DFT results

VPd2 (Immm), at 600 K | r2SCAN | median phonon MFP for thermal transport: 6.5 nm | median v$_g$ of heat-carrying phonons: 2.2 km/s | thermal-conductivity-weighted median phonon lifetime: 2.9 ps
rhombohedral Rb$_2$Ti(IO$_3$)$_6$ (#148), absolute temperature 300 K | r2SCAN | median phonon MFP for thermal transport: 12 nm | median v$_g$ of heat-carrying phonons: 1.9 km/s | thermal-conductivity-weighted median phonon lifetime: 5.6 ps